amorphous Si3N4 with 4.3 NH2 and 4.3 NH per nm², band of the antisymmetric N-H stretch of NH2 bonded to Si (the lower in wavenumber of 2 such; 2 modes per cell), 1.2 nm² cell / DFT (PBEsol) (remark: such values missed their lab check in r2SCAN+rVV10; one small patch, and a learned potential made the glass) / mean harmonic wavenumber weighted by IR intensity 3488 cm^-1
diamond cubic Si (space group Fd-3m), Sb on Si's site next to interstitial O, charge +1, C1 but nearly Cs symmetry, local vibrational mode: the 2nd highest of 2, mostly of atoms other than the defect's O / PBEsol at r2SCAN's lattice / harmonic wavenumber for a supercell of 64 lattice sites with single-k-point sampling 609 cm^-1
α-cristobalite SiO2(101) surface with 4.9 single silanol groups per nm², band of the rock of CH3 bonded to C (mixed with the wag of CH2 bonded to C and Si; C-C stretch of CH2 bonded to C and Si; the higher in wavenumber of 2 such; one mode per cell) at the reacting site after the step O-H* + Si(nPr)Cl3 → O-Si(nPr)Cl2* + HCl, 1.6 nm² surface cell / rev-vdW-DF2 (remark: such values missed their lab check in r2SCAN+rVV10; the product may have lower forms) / ν̃_harm 1051 cm^-1
zinc monoxide, substitutional nitrogen impurity at the oxygen site, charge -1, C3v symmetry, local vibrational mode: the 3rd highest of 3, mostly of atoms other than the defect's N, in a phonon gap / r2SCAN meta-GGA (remark: its lab check passed, but had no case like this) / ν_harm 279 cm^-1
gaseous NH2Br⁺, doublet, cation of: bromoamine / ωB97X-D3(BJ) / vibrational wavenumber in the harmonic approximation (mode 1 out of 6, lowest first) 529 cm^-1 / vibrational wavenumber in the harmonic approximation (mode 2 out of 6, lowest first) 846 cm^-1 / vibrational wavenumber in the harmonic approximation (mode 3 out of 6, lowest first) 1022 cm^-1 / vibrational wavenumber in the harmonic approximation (mode 4 out of 6, lowest first) 1578 cm^-1 / vibrational wavenumber in the harmonic approximation (mode 5 out of 6, lowest first) 3472 cm^-1 / vibrational wavenumber in the harmonic approximation (mode 6 out of 6, lowest first) 3612 cm^-1
4H-carborundum (space group P6_3mc), carbon self-interstitial neighboring antisite carbon on the silicon sublattice, 4H polytype, charge -1, Cs symmetry, local vibrational mode: the 2nd highest of 2 / r2SCAN meta-GGA / ν_harm 1079 cm^-1 / wavenumber ν̃ in the harmonic approximation with both defect C atoms labelled with C-13 instead of C-12 1056 cm^-1 / ω_harm (¹²C → ¹³C at one C 1.51 Å from defect C) 1066 cm^-1
uncovered (0001) face of ruthenium, band of the up-and-down vibration of H bonded to three Ru (one mode per cell) at the reacting site after the step N2H4 → NHNH2* + H* (N2H4 dissociates at a bond to H), 1.0 nm² surface cell / rev-vdW-DF2 (remark: such values missed their lab check in r2SCAN+rVV10; the product may have lower forms) / ν̃_harm 1104 cm^-1
clean Si0.75Ge0.25(001)-2×1, gain peak (mostly the Si-H stretch of SiH bonded to Ge and two Si) in the infrared difference spectrum (after less before, reacting groups only, field normal to the surface, 20 cm-1 line width) of the step GeH4(g) → GeH3* + H* (at the two atoms of one dimer (bare Si and bare Si)), 2.4 nm² surface cell / r2SCAN+rVV10 (remark: the product may have lower forms) / ν̃_harm 2156 cm^-1